Calculated properties

TASK on r2SCAN geometries predicts that AlP (F-43m) with Se on 6.25% of the P sites (1.5×10²¹ cm⁻³) (periodic array of neutral dopants, at the undoped r2SCAN lattice, no spin-orbit coupling) (remark: not checked against measurements) has a dopant scattering potential for electrons (rms matrix element times cell volume, between states 1.15 Å⁻¹ apart and 0.00 eV from the band edge) of 81 eV Å³.
LAK on r2SCAN geometries gives heavily oxygen-doped 4H-SiC (P6_3mc) with 1.56% silicon-site substitution (7.6×10²⁰ cm⁻³) (periodic array of neutral dopants, hexagonal site beside 4 C, at the undoped r2SCAN lattice, site symmetry m, no SOC) (remark: not checked against measurements; another form is close in energy, and other methods may prefer it) a dopant scattering potential for electrons (rms matrix element times cell volume, between states 1.18 Å⁻¹ apart and 0.00 eV from the band edge) of 39 eV Å³.
TASK on r2SCAN geometries gives Si_Mg-doped MgZnO2 (Pmc2_1, 3.12% of Mg sites, 6.6×10^20 cm^-3) (neutral dopants arranged periodically in an ordered alloy, fixed undoped r2SCAN cell, without spin-orbit interaction) (remark: not checked against measurements) a dopant scattering potential for electrons (rms matrix element times cell volume, between states 0.56 Å⁻¹ apart and 0.78 eV from the band edge) of 130 eV Å³.
r2SCAN predicts that wurtzite CdSe, space group P6₃mc (No. 186), doped with Al at 2.78% of the Cd sites (4.9×10^20 cm^-3) (non-SOC calculation, ordered array of charge-neutral dopants, undoped r2SCAN+rVV10 cell parameters) (remark: not checked against measurements) has a dopant scattering potential for electrons (rms matrix element times cell volume, between states 0.45 Å⁻¹ apart and 0.98 eV from the band edge) of 64 eV Å³.
HSE06 on r2SCAN geometries gives Si_Mg-doped MgZnO2 (Pmc21) at 12.5% site fraction, 2.6×10²¹ Si/cm³ (neutral dopants arranged periodically in an ordered alloy, fixed undoped r2SCAN cell, without spin-orbit interaction) (remark: not checked against measurements) a dopant scattering potential for electrons (rms matrix element times cell volume, between states 0.96 Å⁻¹ apart and 1.88 eV from the band edge) of 50 eV Å³.
LAK on r2SCAN geometries predicts that ZnO:Sr (P6₃mc) with [Sr] = 5.9×10²⁰ cm⁻³ (1.39% of Zn sites) (periodically repeated neutral dopants, lattice constants fixed at the undoped r2SCAN values, no SOC) (remark: not checked against measurements) has a dopant scattering potential for electrons (rms matrix element times cell volume, between states 0.40 Å⁻¹ apart and 0.54 eV from the band edge) of 59 eV Å³.
LAK on r2SCAN geometries gives GaN (P63mc) with Sc on 6.25% of the Ga sites (2.7×10²¹ cm⁻³) (periodic array of neutral dopants, at the undoped r2SCAN lattice, no spin-orbit coupling) (remark: not checked against measurements) a dopant scattering potential for electrons (rms matrix element times cell volume, between states 0.61 Å⁻¹ apart and 1.21 eV from the band edge) of 10 eV Å³.
HSE06 on r2SCAN geometries predicts that Br:CdS in the wurtzite (P6₃mc) phase at [Br] = 1.2×10²¹ cm⁻³ (6.25% of the S sites) (non-SOC calculation, ordered array of charge-neutral dopants, undoped r2SCAN+rVV10 cell parameters) (remark: not checked against measurements) has a dopant scattering potential for electrons (rms matrix element times cell volume, between states 0.47 Å⁻¹ apart and 0.85 eV from the band edge) of 63 eV Å³.
LAK on r2SCAN geometries predicts that Zn2SnO4 (P4122):Ti_Zn 6.25%, 1.5×10²¹ cm⁻³ (periodically repeated neutral dopants, site with 6 O neighbors and point symmetry 2, r2SCAN lattice constants of the pristine host, no SOC) (remark: not checked against measurements) has a dopant scattering potential for electrons (rms matrix element times cell volume, between states 0.81 Å⁻¹ apart and 1.69 eV from the band edge) of 13 eV Å³.
LAK on r2SCAN geometries predicts that anatase TiO2 (I41/amd) with W on 3.12% of the Ti sites (9.1×10²⁰ cm⁻³) (periodic array of neutral dopants, at the undoped r2SCAN lattice, no spin-orbit coupling) (remark: not checked against measurements) has a dopant scattering potential for electrons (rms matrix element times cell volume, between states 0.66 Å⁻¹ apart and 0.12 eV from the band edge) of 56 eV Å³.
r2SCAN predicts that SnO2 (P42/mnm) with P on 2.08% of the Sn sites (5.7×10²⁰ cm⁻³) (periodic array of neutral dopants, at the undoped r2SCAN lattice, no spin-orbit coupling) (remark: not checked against measurements) has a dopant scattering potential for electrons (rms matrix element times cell volume, between states 0.57 Å⁻¹ apart and 1.07 eV from the band edge) of 36 eV Å³.
r2SCAN gives Hf-substituted α-Ga2O3 (R-3c, 1.56% Hf on the Ga site, 6.5×10²⁰ cm⁻³) (periodically repeated neutral dopants, lattice constants fixed at the undoped r2SCAN values, no SOC) (remark: not checked against measurements) a dopant scattering potential for electrons (rms matrix element times cell volume, between states 0.59 Å⁻¹ apart and 1.04 eV from the band edge) of 21 eV Å³.
r2SCAN on r2SCAN+rVV10 geometries gives 2H-MoTe2 (P63/mmc) with O on 2.08% of the Te sites (5.4×10²⁰ cm⁻³) (bulk layered crystal, periodic array of neutral dopants, at the undoped r2SCAN+rVV10 lattice, no spin-orbit coupling) (remark: not checked against measurements) a dopant scattering potential for electrons (rms matrix element times cell volume, between states 0.59 Å⁻¹ apart and 0.02 eV from the band edge) of 34 eV Å³.
LAK on r2SCAN geometries predicts that ZnO:Mo (P6₃mc) with [Mo] = 5.9×10²⁰ cm⁻³ (1.39% of Zn sites) (neutral dopant in a 3m configuration, repeated periodically, cell clamped at the dopant-free r2SCAN lattice, SO coupling ignored) (remark: not checked against measurements) has a dopant scattering potential for electrons (rms matrix element times cell volume, between states 0.40 Å⁻¹ apart and 0.54 eV from the band edge) of 44 eV Å³.
r2SCAN on r2SCAN+rVV10 geometries gives 2H-WS2 (P63/mmc) substitutionally doped with molybdenum to 7.7×10²⁰ cm⁻³ (4.17% of the tungsten sites) (layered bulk, neutral dopants in a periodic supercell, undoped r2SCAN+rVV10 lattice parameters, without SOC) (remark: not checked against measurements) a dopant scattering potential for electrons (rms matrix element times cell volume, between states 0.66 Å⁻¹ apart and 0.00 eV from the band edge) of 10 eV Å³.
r2SCAN predicts that silicon-doped TiO2 in the anatase (I41/amd) structure (Si on 1.56% of Ti sites, 4.6×10²⁰ Si atoms per cm³) (periodically repeated neutral dopants, lattice constants fixed at the undoped r2SCAN values, no SOC) (remark: not checked against measurements) has a dopant scattering potential for electrons (rms matrix element times cell volume, between states 0.66 Å⁻¹ apart and 0.12 eV from the band edge) of 38 eV Å³.